DFT results

PBEsol on HSE06 geometries run on α-quartz SiO2 in P3221, Mg on Si's site next to N on O's site, charge +1, spin 1, about C1 symmetry, nucleus: Si with 3 O at 1.59 to 1.60 Å and 1 N at 1.93 Å, 1.93 Å from the atom with the most spin (remark: the isotropic part lacks core polarization) finished: isotropic ²⁹Si hyperfine coupling a = -26.5 MHz, axial ²⁹Si hyperfine coupling b (A∥ = a + 2b) = -2.81 MHz